ordered In0.5Ga0.5F3 (space group R-3, No. 148) / DFT (r2SCAN) / K/μ 0.90 / speed of longitudinal sound waves 3.95 km/s / vt 2.65 km/s / Debye sound velocity vD 2.89 km/s / Debye temperature 366 K / minimum lattice thermal conductivity 0.93 W m-1 K-1